DFT results

monoclinic InGaSbP in Cm was studied in DFT-r2SCAN, where its theoretical density equals 5.184 g/cm3, its mean nearest-neighbour distance equals 2.499 Å, its unit-cell edge length a equals 15.92 Å, its cell length b equals 4.214 Å, its unit cell dimension c equals 10.05 Å and its interaxial angle β in the conventional cell equals 106.0 °.

rhombohedral CsRb2RhF6 in R-3 was studied in DFT-PBEsol, where its theoretical density equals 4.359 g/cm3, its mean nearest-neighbour distance equals 2.233 Å, its unit-cell edge length a equals 6.738 Å, its unit cell dimension c equals 15.14 Å, its mean bond length at the Cs site for 6-fold coordination equals 2.840 Å and its mean bond length at the Rb site for 6-fold coordination equals 2.835 Å.

rhombohedral Pb2HgSn2S5 in R-3m was studied in DFT-r2SCAN, where its theoretical density equals 6.839 g/cm3, its mean nearest-neighbour distance equals 2.895 Å, its unit-cell edge length a equals 4.135 Å, its unit cell dimension c equals 49.81 Å and its average distance from the Hg site to its 6 nearest neighbors equals 2.830 Å.

hexagonal WTiRu6 in P-6m2 was studied in DFT-r2SCAN, where its theoretical density equals 12.40 g/cm3, its mean nearest-neighbour distance equals 2.667 Å, its unit-cell edge length a equals 5.488 Å, its unit cell dimension c equals 4.304 Å and its average distance from the Ti site to its 12 nearest neighbors equals 2.703 Å.

Within DFT-r2SCAN, orthorhombic MgRuSn in Pmmm is found to have a theoretical density of 6.630 g/cm3, a mean nearest-neighbour distance of 2.694 Å, a unit-cell edge length a of 3.040 Å, a cell length b of 4.370 Å, a unit cell dimension c of 4.600 Å and an average distance from the Sn site to its 4 nearest neighbors of 2.662 Å.

Within DFT-PBEsol, monoclinic Nb2CoIr3 in C2/m is found to have a theoretical density of 15.32 g/cm3, a mean nearest-neighbour distance of 2.585 Å, a mean bond length at the Co site for 6-fold coordination of 2.453 Å and a mean bond length at the Ir site for 6-fold coordination of 2.526 Å.

Within r²SCAN+D3(BJ), monoclinic Y3H3I2ClBr3 in Cm is found to have a theoretical density of 4.674 g/cm3, a mean nearest-neighbour distance of 2.584 Å, a unit-cell edge length a of 6.674 Å, a cell length b of 11.56 Å, a unit cell dimension c of 7.678 Å and an interaxial angle β in the conventional cell of 106.6 °.

Within DFT-PBEsol, rhombohedral MnWF6 in R-3 is found to have a theoretical density of 4.681 g/cm3 and a mean nearest-neighbour distance of 1.977 Å.